Formula & Symmetry & Functional & Electron effective mass [electron masses] \\
\hline
LiPb2US5 & Cmc21 & r2SCAN+rVV10 & 10.00 \\
PaLaN$_{2}$Se & I4mm & r2SCAN & 1.70 \\
BaCaZnF6 & Imma & r2SCAN & 0.55 \\
Cu$_{2}$Fr$_{2}$F$_{7}$ & C2/m & r2SCAN & 10.00 \\
Mn$_{6}$SrO$_{12}$ & C2/m & r2SCAN+U & 3.80 \\
BeCsAsO$_{4}$ & Pna2$_{1}$ & r2SCAN & 0.50 \\
B$_{3}$AsO$_{6}$ & C2 & r2SCAN & 1.40 \\
cubic K$_{2}$Ca$_{2}$S$_{3}$O$_{12}$ & - & r2SCAN & 0.59 \\
RbGaP4O12 & C2/m & r2SCAN & 0.60 \\
MoGdO$_{4}$F & P2$_{1}$/c & r2SCAN & 4.20 \\
MgOsF6 & R-3 & r2SCAN & 21.00 \\
PaNiLiS$_{3}$ & P2$_{1}$/m & r2SCAN & 9.80 \\
FeLiF$_{3}$ & P2$_{1}$/m & r2SCAN+U & 0.95 \\
NaCsSi$_{2}$O$_{5}$ & Pna2$_{1}$ & r2SCAN & 0.46 \\
C$_{7}$H$_{12}$O$_{6}$ & P2$_{1}$ & r2SCAN+rVV10 & 8.30 \\
BiB3O6 & Pca21 & r2SCAN & 2.00 \\
GaSrBrCl$_{2}$ & P2$_{1}$/m & r2SCAN+rVV10 & 1.10 \\
SrAu2F8 & I-4 & r2SCAN & 15.00 \\
RuAlBa$_{2}$O$_{6}$ & Fm$\bar{3}$m & r2SCAN & 1.10 \\
CsKHgCl4 & P21/m & r2SCAN+rVV10 & 0.73 \\
Pu$_{2}$AcK$_{3}$S$_{6}$ & C2/m & r2SCAN+rVV10 & 10.00 \\
HoSCl & Pmmn & r2SCAN+rVV10 & 0.75 \\
InMgCsAs$_{2}$ & C2/m & r2SCAN+rVV10 & 0.19 \\
CrAlSc$_{2}$S$_{6}$ & R3 & r2SCAN & 2.00 \\